Calculations on an O atom (bonded to 2 In and 1 Ga; 3.07 Å from the defect) at an O vacancy (charge 0; the missing O was bonded to 4 In; nearest metals In at 1.8 Å, In at 1.9 Å, In at 1.9 Å, In at 3.6 Å and In at 3.7 Å) in amorphous phase of In-Ga-Zn-O with 5:1:3 cation stoichiometry with r2SCAN (remark: not checked against measurements; a learned potential made the glass; with the core hole its sign may differ) yield an initial-state O 1s core-level shift (CLS) from the mean O binding energy in the defect-free film of -0.29 eV and a ΔE$_B$(O 1s, initial state) with respect to the same site in the defect-free cell of 0.15 eV.
With r2SCAN, we obtain for an O atom (bonded to 1 In and 2 Ga; to 1 In and 3 Ga without the defect; 3.82 Å from the defect) at interstitial H (charge -1; as a hydroxyl; nearest metals Ga at 2.4 Å, In at 2.5 Å, In at 2.6 Å, Ga at 2.6 Å and Ga at 2.8 Å) in amorphous In-Ga oxide (In:Ga = 1:1) (remark: not checked against measurements; a learned potential made the glass; it may ionize in a larger cell; metals trap two of the electrons, and in HSE06 such forms are almost never as stable as charge +1; includes a lasting rearrangement of the glass; without the cell's charged background, about 0.2 eV higher per unit of positive charge; with the core hole its sign may differ) an initial-state O 1s core-level shift (CLS) from the mean O binding energy in the defect-free film of -0.41 eV and a ΔE$_B$(O 1s, initial state) with respect to the same site in the defect-free cell of 0.03 eV.
Calculations on an O atom (bonded to 3 In and 1 Ga; 3.56 Å from the defect) at an O vacancy with one H 2.6 Å away (charge -1; as H on metal; the missing O was bonded to 2 In and 2 Zn; the metals nearest to the vacant site are Zn at 1.6 Å, In at 1.9 Å, In at 2.1 Å, Zn at 2.5 Å and Zn at 3.5 Å) in amorphous In-Ga-Zn oxide (In:Ga:Zn = 2:1:1) with r2SCAN (remark: not checked against measurements; a learned potential made the glass; metals trap two of the electrons, and in HSE06 such forms are almost never as stable as charge +1; without the cell's charged background, about 0.2 eV higher per unit of positive charge; with the core hole its sign may differ) yield an initial-state O 1s core-level shift (CLS) from the mean O binding energy in the defect-free film of 0.59 eV and a ΔE$_B$(O 1s, initial state) with respect to the same site in the defect-free cell of -0.03 eV.
With r2SCAN, we obtain for an O atom (bonded to 1 Ga and 3 Zn; 3.18 Å from the defect) at an O vacancy (charge 0; the missing O was bonded to 1 Ga and 2 Zn; nearest metals Ga at 1.5 Å, Zn at 1.5 Å, Zn at 2.1 Å, Ga at 3.2 Å and Zn at 3.4 Å) in amorphous Ga-Zn mixed oxide with a molar Ga-to-Zn ratio of 1:2 (remark: not checked against measurements; a learned potential made the glass; with the core hole its sign may differ) an initial-state O 1s core-level shift (CLS) from the mean O binding energy in the defect-free film of 0.32 eV and a ΔE$_B$(O 1s, initial state) with respect to the same site in the defect-free cell of -0.04 eV.